Calculated properties

[HSE06 hybrid DFT] Mg2AgAlTe4 [I-42m], Zn atom occupying an Al lattice site (Zn(Al)), 1 in 5 (remark: doubtful: it includes the strain energy of another functional's geometry): ΔE_sub = 1.48 eV